Calculated properties

Pca2_1 ZrO₂ (010) slab in vacuum (6 cation layers), polar axis [001], HF-covered surfaces (1 HF/27 Å² each)
functional: HSE06 on r²SCAN+rVV10 geometries
remark: not checked against measurements; sensitive to the arrangement of H; the k-mesh can miss a band edge
ionisation energy (mean of both faces): 8.98 eV
electron affinity (mean of both faces): 3.44 eV
calculated band gap (counting any surface states): 5.55 eV

Pca2_1 HfO₂ (011) slab in vacuum (8 cation layers), polar axis ∥ c, 1×2 cell (74 Å²), OH⁻ adsorption on the (+) face and H⁺ adsorption on the (−) face, 1 each per cell
functional: one-shot HSE06 on r²SCAN+rVV10 orbitals and geometries
remark: not checked against measurements; sensitive to the arrangement of H; the k-mesh can miss a band edge
ionisation energy (polarization's positive face): 6.13 eV
ionisation energy (polarization's negative face): 6.65 eV
electron affinity (polarization's positive face): 2.00 eV
electron affinity (polarization's negative face): 2.52 eV
calculated band gap (counting any surface states): 4.13 eV

isolated slab with 5 metal-atom layers built from bulk P42/nmc Hf₀.₅Zr₀.₅O₂ in the (101) orientation, Miller indices referred to a 3.6 × 3.6 × 5.2 Å cell, alternating Hf and Zr planes, 3 NH₃ adsorbed per 45 Å² cell on each surface
functional: r²SCAN+rVV10
remark: not checked against measurements; it may have no barrier to the lower form; some molecules are loosely bound and turn easily; sensitive to the arrangement of H; only metastable; the k-mesh can miss a band edge
ionisation energy (face with the higher vacuum level): 4.95 eV
ionisation energy (face with the lower vacuum level): 4.58 eV
electron affinity (face with the higher vacuum level): 1.04 eV
electron affinity (face with the lower vacuum level): 0.67 eV
calculated band gap (counting any surface states): 3.91 eV